First-principles data

MgIr2In in Fm-3m, neutral In vacancy, 32-atom cell by vdW-DF-C09 => density of states within about 0.4 eV of the Fermi energy 0.635 states/eV per atom